DD-PBE0 on HSE06 geometries gives Pt substituting for Ga in GaP (charge -2, spin 1/2, about Cs symmetry, nucleus: P with 4 Ga at 2.36 to 2.38 Å, 6.03 Å from the atom with the most spin) (remark: the isotropic part lacks core polarization) a ³¹P Fermi contact hyperfine constant of 39.5 MHz and an anisotropic part of the ³¹P hyperfine tensor, (A∥ − a_iso)/2 of 5.08 MHz. r2SCAN on HSE06 geometries gives a pair made of a P antisite on the In site and a P antisite on the In site in InP (charge +1, spin 1/2, about C1 symmetry, nucleus: P with 3 P at 2.24 to 2.27 Å, part of the defect, 5.02 Å from the atom with the most spin) (remark: this charge is never the stable one; the isotropic part lacks core polarization) a ³¹P Fermi contact hyperfine constant of -10.2 MHz and an anisotropic part of the ³¹P hyperfine tensor, (A∥ − a_iso)/2 of 1.68 MHz.